With optB88-vdW//r2SCAN+rVV10, we obtain for the reaction AlEt3 → AlEt2* + Et* (AlEt3 = triethylaluminium) at a full inhibitor layer of (dimethylamino)trimethylsilane (bound by SiMe3(NMe2) → SiC5H14N* + ½ H2; 2.0 per nm²), less one molecule per cell, on bare W(110) surface (1.48 nm² surface unit cell) (remark: not checked against measurements) a transition-state energy (relative to the separated reactants) of -2.05 eV, an activation barrier (from the adsorbed state) of 0.24 eV, a shift of the transition-state energy by the inhibitor (inhibited less uninhibited surface, each at its best site) of 0.11 eV and a reaction energy (from the separated reactants to the adsorbed products) of -2.20 eV.

Calculations on the gas-phase dissociation CoCp(CO)(PH3)⁺ → Co(CO)(PH3)⁺ + Cp with ωB97M-V//ωB97X-D3(BJ) (remark: not checked against measurements; the double hybrid and the other functionals disagree) yield a dissociation energy at 0 K of 2.99 eV.